Computed values

compound & system & method & remark & binding energy Eb of the hafnium 4f7/2 level with respect to the vacuum level of the surface without adsorbates (calibrated to one measured line) [eV] \\
\hline
hydroxylated monoclinic HfO2(-111), with 2.3 terminal OH and 2.3 bridging OH per nm² & surface Hf atom (bonded to 6 O and H, and to C of the adsorbate; 1.8 Å below the adsorbate-free surface's top heavy atom) beside intact adsorbed BMe3, coverage 0.76 per nm² & r2SCAN ΔSCF on r2SCAN+rVV10 geometries & its lab check passed, but had no case like this; its calibration, in a metal, may not carry over; less sure for a transition metal in a compound & 21.51 \\